First-principles data

DFT (r2SCAN) gives the (11-20) surface of Zr2AlN (R-3m) (6.4 Å film) an average DOS within approximately ±0.2 eV of the Fermi level of 0.546 states/eV per atom.

DFT (PBEsol) gives a (110)-oriented Ca₅Ag₄Zn surface (#123) (10.3 Å thin film) an average DOS within approximately ±0.2 eV of the Fermi level of 0.784 states/eV per atom.